Simulation summary

* monoclinic ZrO₂, Ca_Zr-F_O complex, charge 0, spin 1/2, on the O site with 3 Zr at a mean 2.09 Å, about C1 symmetry, nucleus: Zr with 7 O at 2.05 to 2.30 Å, 4.03 Å from the atom with the most spin: HSE06 (remark: this charge is never the stable one; the isotropic part lacks core polarization) anisotropic component (A∥ − A_iso)/2 of the ⁹¹Zr hyperfine tensor -3.84 MHz
* ordered Hf₀.₅Zr₀.₅O₂ in Pc, Mn_Hf, polar orthorhombic phase, Hf and Zr in alternate (001) planes, charge 0, spin 3/2, about C1 symmetry, nucleus: Zr with 7 O at 2.03 to 2.31 Å, 3.38 Å from the atom with the most spin: DD-PBE0 on HSE06 geometries (remark: hardly checked against measurements for such a metal; the isotropic part lacks core polarization) anisotropic component (A∥ − A_iso)/2 of the ⁹¹Zr hyperfine tensor -0.39 MHz
* ZrSiO4 in I41/amd, Al on Si's site next to a vacancy of O, charge +2, spin 1/2, about C1 symmetry, nucleus: Zr with 8 O at 2.11 to 2.31 Å, 2.18 Å from the atom with the most spin: PBEsol on HSE06 geometries (remark: the isotropic part lacks core polarization) anisotropic component (A∥ − A_iso)/2 of the ⁹¹Zr hyperfine tensor -0.70 MHz
* AlN, C_N-Zr_Al complex, charge -1, spin 1/2, about Cs symmetry, nucleus: Zr with 4 N at 2.09 to 2.78 Å and 1 C at 2.14 Å, part of the defect and with the most spin: PBEsol on HSE06 geometries (remark: hardly checked against measurements for such a metal; the orbital term is left out, and may be large; the isotropic part lacks core polarization) anisotropic component (A∥ − A_iso)/2 of the ⁹¹Zr hyperfine tensor -10.8 MHz